Simulation summary

intermetallic WCr4Al (F-43m, cubic)
functional: r2SCAN meta-GGA
near-Fermi-level density of states (DOS, window half-width ≈ 0.2 eV): 0.527 states/eV per atom

intermetallic V2Pt3 (Immm, orthorhombic), (100) plane strained biaxially by -1.5%
functional: AM05
near-Fermi-level density of states (DOS, window half-width ≈ 0.2 eV): 0.839 states/eV per atom